DFT results

Formula & Symmetry & Theory & Result & experimental value \\
\hline
tetragonal Ag$_2$CdGeO$_4$ & No. 82 & r2SCAN meta-GGA & density 6.93 g cm⁻³; energy above the convex hull of competing phases 72 meV atom⁻¹; E$_{coh}$ 3.77 eV/atom & - \\
orthorhombic Na$_3$Cd$_4$ & No. 71 & r²SCAN+rVV10 & density 5.22 g cm⁻³; energy above the convex hull of competing phases 68 meV atom⁻¹; E$_{coh}$ 1.28 eV/atom; total DOS at the Fermi energy 0.39 per eV per atom & - \\
orthorhombic Ca$_5$Al$_2$Sb$_6$ & No. 55 & r²SCAN+rVV10 & density 4.35 g cm⁻³; energy above the convex hull of competing phases -20 meV atom⁻¹; E$_{coh}$ 3.66 eV/atom & density = 4.26 g/cm³ (Ca5Ga2As6 type, single crystal, directly measured density, not X-ray) \\
TbAlSi2 & P-3m1 & r2SCAN meta-GGA & density 5.11 g cm⁻³; energy above the convex hull of competing phases 16 meV atom⁻¹; total DOS at the Fermi energy 0.25 per eV per atom & - \\
tetragonal Li$_2$ZnSnSe$_4$ & No. 82 & r²SCAN+rVV10 & density 4.38 g cm⁻³; energy above the convex hull of competing phases -17 meV atom⁻¹; E$_{coh}$ 3.34 eV/atom & Li2ZnSnSe4 (monoclinic, Pc): density = 4.362 g/cm³ (calculated from X-ray cell) \\
tetragonal Bi$_2$RuO$_6$ & No. 136 & r2SCAN meta-GGA & density 8.20 g cm⁻³; energy above the convex hull of competing phases 67 meV atom⁻¹; E$_{coh}$ 4.20 eV/atom; total DOS at the Fermi energy 0.21 per eV per atom & - \\
monoclinic CuAsO$_4$ & No. 15 & r²SCAN+U & density 4.16 g cm⁻³; energy above the convex hull of competing phases 114 meV atom⁻¹ & - \\
triclinic ordered TiSn$_{0.125}$Si$_{0.875}$ & No. 2 & r2SCAN meta-GGA & density 4.70 g cm⁻³; energy above the convex hull of competing phases 82 meV atom⁻¹; E$_{coh}$ 5.27 eV/atom; total DOS at the Fermi energy 0.26 per eV per atom & - \\
Sr2GaSbO6 & I4/m & r2SCAN meta-GGA & density 6.30 g cm⁻³; energy above the convex hull of competing phases -13 meV atom⁻¹; E$_{coh}$ 5.07 eV/atom & density = 6.22 g/cm³ (tetragonal) \\
SiO2 & I-42d & r2SCAN meta-GGA & density 2.23 g cm⁻³; energy above the convex hull of competing phases 6 meV atom⁻¹; E$_{coh}$ 6.47 eV/atom & SiO2 (phase not stated): cohesive energy = 1864.9 kJ/mol (298 K); SiO2 (α): density = 2.6 g/cm³ \\
Cd4ZnS5 & R3m & r2SCAN meta-GGA & density 4.64 g cm⁻³; energy above the convex hull of competing phases 24 meV atom⁻¹; E$_{coh}$ 2.87 eV/atom & - \\
monoclinic Sc$_3$SiSe$_2$ & No. 15 & r2SCAN meta-GGA & density 4.33 g cm⁻³; energy above the convex hull of competing phases -4 meV atom⁻¹; E$_{coh}$ 5.18 eV/atom; total DOS at the Fermi energy 0.31 per eV per atom & - \\
orthorhombic LaY$_3$Pt$_3$Ag & No. 25 & r2SCAN meta-GGA & density 9.69 g cm⁻³; energy above the convex hull of competing phases 32 meV atom⁻¹; total DOS at the Fermi energy 0.68 per eV per atom & - \\
Cu3TaTe4 & P-43m & r2SCAN meta-GGA & density 6.91 g cm⁻³; energy above the convex hull of competing phases -91 meV atom⁻¹; E$_{coh}$ 3.92 eV/atom & - \\
tetragonal AgCdAlTe$_3$ & No. 122 & r²SCAN+rVV10 & density 5.51 g cm⁻³; energy above the convex hull of competing phases 6 meV atom⁻¹; E$_{coh}$ 3.06 eV/atom & - \\
tetragonal CuZnBeInSe$_4$ & No. 82 & r²SCAN+rVV10 & density 5.42 g cm⁻³; energy above the convex hull of competing phases 21 meV atom⁻¹; E$_{coh}$ 3.58 eV/atom & - \\
monoclinic SrAg$_2$MnV$_2$O$_8$ & No. 15 & r²SCAN+U & density 5.18 g cm⁻³; energy above the convex hull of competing phases 23 meV atom⁻¹ & - \\
monoclinic Hg$_2$Mn$_3$O$_8$ & No. 12 & r²SCAN+U & density 7.57 g cm⁻³; energy above the convex hull of competing phases -6 meV atom⁻¹ & - \\
rhombohedral Ac$_2$Zn$_2$Te & No. 166 & r²SCAN+rVV10 & density 7.82 g cm⁻³; E$_{coh}$ 3.64 eV/atom & - \\
trigonal AlGeSe$_3$ & No. 162 & r²SCAN+rVV10 & density 4.76 g cm⁻³; energy above the convex hull of competing phases 12 meV atom⁻¹; E$_{coh}$ 3.81 eV/atom & - \\
orthorhombic KBa$_4$O$_5$ & No. 71 & DFT (PBEsol) & density 5.49 g cm⁻³; energy above the convex hull of competing phases 45 meV atom⁻¹; total DOS at the Fermi energy 0.83 per eV per atom & - \\
cubic Nb$_3$Al$_2$N & No. 213 & r2SCAN meta-GGA & density 6.61 g cm⁻³; energy above the convex hull of competing phases -39 meV atom⁻¹; E$_{coh}$ 6.01 eV/atom; total DOS at the Fermi energy 0.33 per eV per atom & density = 6.61 g/cm³ (cubic, X-ray density from lattice parameter) \\
tetragonal MgBeSn$_2$Sb$_4$ & No. 82 & r²SCAN+rVV10 & density 5.09 g cm⁻³; energy above the convex hull of competing phases 31 meV atom⁻¹; E$_{coh}$ 3.06 eV/atom & - \\
cubic ZnAl$_3$ & No. 221 & r2SCAN meta-GGA & density 3.87 g cm⁻³; energy above the convex hull of competing phases 41 meV atom⁻¹; E$_{coh}$ 3.02 eV/atom; total DOS at the Fermi energy 0.35 per eV per atom & - \\
tetragonal MgBeTe$_2$ & No. 122 & r2SCAN meta-GGA & density 4.32 g cm⁻³; energy above the convex hull of competing phases 39 meV atom⁻¹; E$_{coh}$ 3.24 eV/atom & - \\
cubic Ta$_2$WRu & No. 225 & r2SCAN meta-GGA & density 16.56 g cm⁻³; energy above the convex hull of competing phases -17 meV atom⁻¹; E$_{coh}$ 7.87 eV/atom; total DOS at the Fermi energy 0.25 per eV per atom & - \\
tetragonal La$_2$HgC$_2$ & No. 139 & DFT (PBEsol) & density 8.27 g cm⁻³; energy above the convex hull of competing phases 376 meV atom⁻¹; total DOS at the Fermi energy 0.41 per eV per atom & - \\
tetragonal Mg$_8$Pb & No. 139 & vdW-DF3-opt2 & density 3.18 g cm⁻³; energy above the convex hull of competing phases 6 meV atom⁻¹; total DOS at the Fermi energy 0.41 per eV per atom & - \\
hexagonal Sm(OH)$_3$ & - & HSE06+D3 & density 5.37 g cm⁻³; energy above the convex hull of competing phases -25 meV atom⁻¹ & density = 5210 kg/m³, or 5.21 g/cm³ (hexagonal) \\
orthorhombic MnV$_2$O$_5$ & No. 63 & r2SCAN meta-GGA & density 3.78 g cm⁻³; energy above the convex hull of competing phases 28 meV atom⁻¹; E$_{coh}$ 5.83 eV/atom & - \\
tetragonal Ba$_2$AmTiO$_6$ & No. 123 & r2SCAN meta-GGA & density 7.44 g cm⁻³; energy above the convex hull of competing phases 56 meV atom⁻¹; E$_{coh}$ 6.00 eV/atom & - \\
tetragonal Nb$_3$Au$_2$ & No. 139 & r2SCAN meta-GGA & density 12.63 g cm⁻³; energy above the convex hull of competing phases -34 meV atom⁻¹; E$_{coh}$ 5.39 eV/atom; total DOS at the Fermi energy 0.68 per eV per atom & - \\